We ran r2SCAN+rVV10 on CoSe (space group #216) and found that its mass density is 5.54 g/cc and its cohesive energy is 4.12 eV/atom. In experiments on CoSe (P63/mmc), the density is 7.65 g/cm³ (288 to 298 K) and the cohesive energy is 721 kJ/mol, or 3.74 eV per atom (heats of formation).